With r²SCAN+U, we obtain for ZrNi₂ZnO₅ in C2 (remark: the magnetic order is undecided) a net magnetic moment μ of 0.00 μ_B/atom.
Calculations on HfMo in Pm-3m with r2SCAN meta-GGA yield a mean atomic volume of 18.1 Å³/atom.
With r2SCAN meta-GGA, we obtain for RuCrBa₂O₆ in P-3m1 a heat of formation of -2.41 eV/atom.
Calculations on W₇TaSi₁₆ in I4/mmm with r2SCAN meta-GGA yield a mean atomic volume of 13.5 Å³/atom.
Calculations on Al₂Ga₄Te₃S₃ in Cm with r²SCAN+rVV10 yield a mean atomic volume of 25.9 Å³/atom.
With r2SCAN meta-GGA, we obtain for Pt₈Fe₃CrMo₄ in P4/mmm a density ρ of 15.37 g/cc, a formation energy with respect to competing phases of 29 meV per atom, a cohesive energy per atom of 5.67 eV/atom and a total density of states (TDOS) at E_F of 0.56 per eV per atom.
With r2SCAN meta-GGA, we obtain for WTiB₂ in Pmc2₁ a rigidity modulus of 238 GPa and an E of 561 GPa.
Calculations on Al₂BeLa₄SiO₁₂ in I4/mmm with HSE06 hybrid DFT yield an E (HSE06) of 333 GPa, a shear modulus (HSE06) of 135 GPa and a modulus of volume elasticity of 211 GPa.
Calculations on Mo6FeCo2B6 in Immm (double counting: fixed, bands: r2scan, kelvin: 600) with r²SCAN+DMFT at 600 K with a fixed double counting yield a DMFT magnetic-ion character of the band-edge states (lesser of the two edge values, 0 if there is no gap or a broad band defines it) of 0.00 %.
With r²SCAN+rVV10, we obtain for La2AlSe5 in P1 a density ρ of 5.47 g/cc, a formation energy with respect to competing phases of 23 meV per atom and a cohesive energy per atom of 5.02 eV/atom.
With r²SCAN+U, we obtain for Rh₄FeCu₃O₉ in C2/m a rigidity modulus of 46 GPa and an E of 126 GPa.
Calculations on Ru₄KO₈ in I4/m (double counting: following, bands: pbesol, kelvin: 600) with PBEsol+DMFT at 600 K, paramagnetic yield a DMFT gap in the paramagnetic phase of 0.0 eV, a m*/m_DFT from DMFT of 1.80, a γ per formula unit (DMFT) of 42.4 mJ/(mol K²), a maximum persistent local moment μ_loc (one Cartesian component, paramagnetic DMFT) of 0.70 μB and a largest equal-time local moment along one axis in DMFT of 1.65 μB.
Calculations on ScCu₃O₃ in I4₁32 with r2SCAN meta-GGA yield a net magnetic moment μ of 0.00 μ_B/atom.
With r2SCAN meta-GGA, we obtain for FeMnBi₂O₆ in P1 a mean atomic volume of 12.4 Å³/atom.
Calculations on Ca₂Bi₂P₃O₁₂Cl in P1 with HSE06 hybrid DFT yield a calculated lowest direct bandgap of 3.96 eV.
Calculations on BiSb₂S₅ in C2/m with r²SCAN+rVV10 yield a heat of formation of -0.28 eV/atom.